crystal & symmetry & theory & HSE06 high-frequency dielectric constant in the independent-particle approximation & HSE06 absorption coefficient at 248 nm [per μm] \\
\hline
Cu2In2SeS3 & C2 & HSE06 with independent particles & 6.44 & 43.56 \\
Cu2InAlSe2S2 & P1 & HSE06 with independent particles & 6.33 & 46.60 \\